Simulation summary

ZrAu$_2$ (I4/mmm) (at the lattice parameters of NbAu$_2$) was studied in r2SCAN meta-GGA, where its wavenumber of the lowest-lying optical phonon at the Brillouin zone centre (negative if imaginary) equals 83.18 cm-1.

BSb (P4$_2$/mnm) was studied in HSE06 hybrid DFT, where its wavenumber of the lowest-lying optical phonon at the Brillouin zone centre (negative if imaginary) equals 38.10 cm-1.

Within DFT (PBEsol), YPb$_2$SbO$_6$ (C2/m) (sheared by +4.5% between the [001] and [010] axes) is found to have a wavenumber of the lowest-lying optical phonon at the Brillouin zone centre (negative if imaginary) of -39.84 cm-1.

Within DFT (PBEsol), ordered Sc$_{0.5}$Ga$_{0.25}$Al$_{0.25}$N (P3m1) is found to have a wavenumber of the lowest-lying optical phonon at the Brillouin zone centre (negative if imaginary) of 102.2 cm-1, an average high-frequency dielectric constant of 6.180, a directionally averaged long-wavelength refractive index of 2.486 and an extraordinary minus ordinary refractive index of 0.005.

Within DFT (PBEsol), BaAuSeF (P4/nmm) is found to have a wavenumber of the lowest-lying optical phonon at the Brillouin zone centre (negative if imaginary) of -56.04 cm-1.

Within r2SCAN meta-GGA, La$_3$AuS$_6$ (P-1) (-1.2% equibiaxial strain in (001)) is found to have a wavenumber of the lowest-lying optical phonon at the Brillouin zone centre (negative if imaginary) of 34.86 cm-1.

PbB2GeO6 (R-3) was studied in r2SCAN meta-GGA, where its wavenumber of the lowest-lying optical phonon at the Brillouin zone centre (negative if imaginary) equals 88.35 cm-1.

Within HSE06+D3, HgO (P3221) is found to have a wavenumber of the lowest-lying optical phonon at the Brillouin zone centre (negative if imaginary) of 35.52 cm-1.